Calculated properties

rev-vdW-DF2 with spin-orbit coupling predicts that an antiparallel MgCl$_2$/ZrS$_2$ heterobilayer with AbC AcB stacking (MgCl$_2$ on top) (stacking sequence read from the bottom up, capital letters denote anions, lattice-matched by strain) (remark: not checked against measurements) has an energy of the valence band top at the Gamma point measured from the vacuum level above of -6.447 eV, a contribution of layer 1 from the bottom to the valence band maximum of 100 %, a contribution of layer 2 from the bottom to the valence band maximum of 0.00 %, a CBM energy at the M point referenced to the top-surface vacuum level of -5.407 eV, a CBM weight on layer 1 from the bottom of 100 % and a CBM weight on layer 2 from the bottom of 0.00 %. PBEsol with spin-orbit coupling gives α-In$_2$Se$_3$-prototype monolayer AlInSSe$_2$ (top to bottom Se-In-S-Al-Se) (relaxed starting from the polar arrangement, bottom metal 4-fold, top metal 6-fold coordinated) (remark: not checked against measurements) an energy of the valence band top at the Gamma point measured from the vacuum level above of -5.967 eV and an energy of the conduction band bottom at the zone centre with the top-side vacuum level set to zero of -4.985 eV. r²SCAN+rVV10 gives a bilayer of ZrSSe (Se-Zr-S from the bottom) on ZrSSe (S-Zr-Se from the bottom) in AbC BcA stacking (stacking sequence read from the bottom up, capital letters denote anions) (remark: not checked against measurements) an energy of the valence band top at the Gamma point measured from the vacuum level above of -6.166 eV, a contribution of layer 1 from the bottom to the valence band maximum of 50 %, a contribution of layer 2 from the bottom to the valence band maximum of 50 %, a CBM energy at the M point referenced to the top-surface vacuum level of -5.205 eV, a CBM weight on layer 1 from the bottom of 50 % and a CBM weight on layer 2 from the bottom of 50 %. LDA predicts that a bilayer of MoSiGeN4 (N-Ge-N-Mo-N-Si-N from the bottom) on WSi2N4 in AbBcBbA CaAbAaC stacking (stacking sequence read from the bottom up, capital letters denote anions, lattice-matched by strain) (remark: not checked against measurements) has an E$_{VBM}$ − E$_{vac}$ (top side) of -4.791 eV and a conduction band edge with respect to the vacuum level above the slab of -3.935 eV. r²SCAN+rVV10 gives a parallel bilayer of MgI2 in AbC AbC stacking (sites lettered from the bottom, anions in capitals) (remark: not checked against measurements) an energy of the valence band top at the Gamma point measured from the vacuum level above of -6.715 eV, a contribution of layer 1 from the bottom to the valence band maximum of 50 %, a contribution of layer 2 from the bottom to the valence band maximum of 50 %, a CBM energy at the M point referenced to the top-surface vacuum level of -2.516 eV, a CBM weight on layer 1 from the bottom of 50 % and a CBM weight on layer 2 from the bottom of 50 %. HSE06 on r²SCAN+rVV10 geometries gives a bilayer of H-MoSTe (Te-Mo-S from the bottom) on H-MoSTe (S-Mo-Te from the bottom) in AbA BcB stacking (stacking sequence read from the bottom up, capital letters denote anions) (remark: not checked against measurements) an energy of the valence band top at the Gamma point measured from the vacuum level above of -6.316 eV, a contribution of layer 1 from the bottom to the valence band maximum of 41 %, a contribution of layer 2 from the bottom to the valence band maximum of 59 %, a conduction-band minimum (CBM) located 0.59 of the way from Γ to K, measured from the upper-surface vacuum level of -4.922 eV, a CBM weight on layer 1 from the bottom of 56 % and a CBM weight on layer 2 from the bottom of 44 %. PBEsol predicts that monolayer CuInP$_2$Se$_6$ with a CuInP$_2$S$_6$-type structure (under +2% biaxial strain, relaxed from a polar initial structure, polarization up) (remark: not checked against measurements) has an E$_{VBM}$ − E$_{vac}$ (top side) of -5.526 eV and a conduction band edge with respect to the vacuum level above the slab of -4.615 eV. PBEsol with spin-orbit coupling gives monolayer AlGaSe$_3$ in the α-In$_2$Se$_3$ structure with atomic sequence Se–Al–Se–Ga–Se from bottom to top (relaxed starting from the polar arrangement, bottom metal 4-fold, top metal 6-fold coordinated) (remark: not checked against measurements; another form is lower than the polar one) a VB maximum at 0.28 of the Γ-to-M segment (upper vacuum level set to zero) of -6.013 eV and a CBM energy at the M point referenced to the top-surface vacuum level of -4.977 eV.